GaP, Ga-site Cd neighboring Ga-site Zn, charge -1, spin 1/2, about Cs symmetry, nucleus: P with 3 Ga at 2.34 to 2.36 Å and 1 Zn at 2.39 Å, 3.69 Å from the atom with the most spin by HSE06 → net spin on the atom (in its Voronoi cell) 0.118 electrons, net s spin on the atom (in its PAW sphere) 0.006 electrons, net p spin on the atom (in its PAW sphere) 0.072 electrons
CoCl2(10-14), reaction Co(dmae)* + Cl* → Co vacancy + CoCl(dmae)(g) (dmae = 2-dimethylaminoethoxide) at a top Co atom (originally bonded to 5 Cl), 1.49 nm² cell by RPBE//r2SCAN+rVV10 (remark: not checked against measurements; its electronic state is in doubt) → desorption energy of the etch product 0.63 eV
4H-SiC(0001), with one OH on each top Si atom, C atom (in C6H18N3Ti; bonded to 3 H and N; one of 6 alike) of the adsorbed product of the step O-H* + Ti(NMe2)4 → O-Ti(NMe2)3* + HNMe2, coverage 1.02 per nm² by r2SCAN on r2SCAN+rVV10 geometries (remark: an idealized termination; the product may have lower forms) → Bader charge of C (ground state) 0.39 e, Bader charge of C (with the core hole, counting its charge) -0.76 e, adsorbate's gain of Bader electrons with the core hole (which overstates the charge transfer) 0.12, range of the initial-state C 1s shifts over the like atoms (highest less lowest) 0.29 eV
bare monoclinic ZrO2(-111), surface Zr atom (bonded to 6 O, and to N of the adsorbate; 1.3 Å below the adsorbate-free surface's top heavy atom) beside intact adsorbed NMe3, coverage 0.75 per nm² by r2SCAN ΔSCF on r2SCAN+rVV10 geometries (remark: its lab check passed, but had no case like this; its calibration, in a metal, may not carry over; less sure for a transition metal in a compound) → core-level Zr 3d5/2 binding energy (from the vacuum level of the adsorbate-free surface, calibrated to one measured line) 186.72 eV
non-crystalline In–Ga–Zn oxide with [In]:[Ga]:[Zn] = 1:2:1, O atom (bonded to 1 In and 2 Ga; 3.39 Å from the defect) at interstitial H (charge -1; as a hydroxyl; nearest metals Zn at 2.5 Å, Zn at 2.5 Å, Ga at 2.6 Å, Ga at 2.6 Å and Ga at 2.9 Å) by r²SCAN (remark: such values missed their lab check; a learned potential made the glass; metals trap two of the electrons, and in HSE06 such forms are almost never as stable as charge +1; includes a lasting rearrangement of the glass) → quadrupole coupling C_Q of ¹⁷O 4.85 MHz, field-gradient asymmetry η 0.88
diffusion of the interstitial H along the Σ5 (001) twist grain boundary in diamond-cubic Si, charge -1 by PBEsol (remark: not checked against measurements; no finite-size charge correction) → migration barrier (along [310]) 0.72 eV
amorphous indium-gallium oxide (1:2 In:Ga), nearest metal to an H on metal at an O vacancy holding two H (charge 0) by r2SCAN ΔSCF (remark: not checked against measurements; a learned potential made the glass; some sites include a lasting rearrangement of the glass) → core-level Ga 2p binding-energy shift (relative to its element's mean in the defect-free film, mean over 15 sites where that is Ga) -0.22 eV, core-level Ga 2p binding-energy shift (relative to its element's mean in the defect-free film, lowest of 15 sites where that is Ga) -0.75 eV, core-level Ga 2p binding-energy shift (relative to its element's mean in the defect-free film, highest of 15 sites where that is Ga) 0.06 eV, scatter (1σ) of the core-level Ga 2p binding-energy shift (over 15 sites where that is Ga) 0.21 eV, core-level Ga 2p binding-energy shift (relative to its element's mean in the defect-free film, mean over the 6 sites where it's bonded to 3 O and 1 H) -0.15 eV, core-level Ga 2p binding-energy shift (relative to its element's mean in the defect-free film, mean over the 9 sites where it's bonded to 4 O and 1 H) -0.27 eV
bond-breaking step that turns adsorbed AlH(CH3)Cl into adsorbed Al(CH3)Cl plus hydrogen adatom on Al/Ru-terminated RuAl(110) by harmonic transition-state theory on optB88-vdW//rev-vdW-DF2 (remark: the same calculation in rev-vdW-DF2 missed its lab check on barriers) → log10 of the forward rate constant in s⁻¹ (200 °C) 12.6, log10 of the forward rate constant in s⁻¹ (300 °C) 12.8, log10 of the forward rate constant in s⁻¹ (400 °C) 12.9, log10 of the backward rate constant in s⁻¹ (300 °C, per site at unit coverages) 13.1, log10 of the reaction probability per collision from the gas (300 °C) 0.0
amorphous gallium-zinc oxide (1:2 Ga:Zn), Zn atom (bonded to 4 O; 1.65 Å from the defect) at an O vacancy (charge +2; the missing O was bonded to 1 Ga and 2 Zn; nearest metals Zn at 1.7 Å, Ga at 2.6 Å, Zn at 3.1 Å, Zn at 3.2 Å and Ga at 3.3 Å) by HSE06 on r2SCAN geometries (remark: such values missed their lab check; a learned potential made the glass) → quadrupole coupling C_Q of ⁶⁷Zn -30.4 MHz
corundum (Al2O3), O-site Se, q = +4, Se relaxed into a vacancy–Se_i-like complex, phonon–electron scattering omitted, n_def = 1 × 10^20 cm^-3 by PBEsol (partly with r2SCAN force constants) + T-matrix and Boltzmann transport (remark: the same calculation in r2SCAN missed its lab check on dopants that give free carriers) → mean phonon-defect scattering rate from the mass change alone (2 THz) 0.53 ns⁻¹, mean phonon-defect scattering rate from the mass change alone (3 THz) 3.8 ns⁻¹, mean phonon-defect scattering rate from the mass change alone (4 THz) 25 ns⁻¹, mean phonon-defect scattering rate from the mass change alone (6 THz) 130 ns⁻¹, mean phonon-defect scattering rate from the mass change alone (8 THz) 63 ns⁻¹, mean phonon-defect scattering rate from the mass change alone (12 THz) 30 ns⁻¹
the reaction SiH2Cl2* → SiH2Cl* + Cl* on Si-terminated C54-TiSi2(111) precovered with 5.9 I per nm², 1.36 nm² cell by r2SCAN+rVV10//rev-vdW-DF2 (remark: the same calculation in rev-vdW-DF2 missed its lab check on clean surfaces' barriers; the layer has a lower arrangement that the search missed; the surface itself rearranges; counts from the reactant's rearranged layer; the saddle is mainly another motion than the bond's breaking) → energy of the transition state relative to the gas-phase reactant 0.94 eV
amorphous Ga-Zn oxide (Ga:Zn = 1:5), O atom (bonded to 4 Zn; 3.24 Å from the defect) at interstitial H (charge -1; as H on metal; nearest metals Zn at 1.6 Å, Zn at 1.8 Å, Zn at 3.0 Å, Zn at 3.0 Å and Zn at 3.2 Å) by r²SCAN (remark: such values missed their lab check; a learned potential made the glass; usually not the lowest form at this charge) → quadrupole coupling C_Q of ¹⁷O -2.31 MHz, field-gradient asymmetry η 0.66
hydroxylated m-HfO2(-111) (2.3 terminal + 2.3 bridging OH nm⁻²), one impact of a neutral 25 eV Ar atom, incident along the normal, aimed at a point 0.1 Å from the highest Hf atom, on a line that passes 1.78 Å from O 0.7 Å below the top and 0.10 Å from Hf 1.7 Å below the top, slab at 0 K, at the moment of the greatest force on the projectile by r²SCAN (remark: not checked against measurements; one trajectory, not a mean) → potential energy (relative to the slab at rest and the projectile far away) 20.35 eV
V_Ge near the HfO2/Ge(001) interface, 1.8 Å into the germanium beneath its HfO2-covered top (001) surface (interface 1), position bonded to 4 Ge by HSE06 (remark: one site in one model; includes a wider rearrangement of the stack; not converged with the cell's size; this method missed its lab check) → effective correlation energy U (charge 0) -1.96 eV, effective correlation energy U (charge -1) 0.30 eV, effective correlation energy U (charge -2) 1.73 eV, effective correlation energy U (charge -3) -0.89 eV
amorphous In-Zn oxide (In:Zn = 1:1), O atom (bonded to 1 In and 3 Zn; 3.32 Å from the defect) at an O vacancy (charge +2; the missing O was bonded to 2 In and 2 Zn; nearest metals In at 2.1 Å, In at 2.2 Å, Zn at 2.4 Å, Zn at 2.7 Å and Zn at 3.3 Å) by r²SCAN (remark: not checked against measurements; a learned potential made the glass; without the cell's charged background, about 0.2 eV higher per unit of positive charge; with the core hole its sign may differ) → initial-state O 1s binding-energy shift (relative to its element's mean in the defect-free film) 0.15 eV, initial-state O 1s binding-energy shift (relative to the same atom without the defect) -0.18 eV
the reaction H2O* + Cl* → HCl* + OH* on Rh(100) by optB88-vdW//rev-vdW-DF2 (remark: the same calculation in rev-vdW-DF2 missed its lab check; only an estimate, as no saddle converged; a reactant or product has no intact minimum) → activation barrier from the separately adsorbed reactants 1.68 eV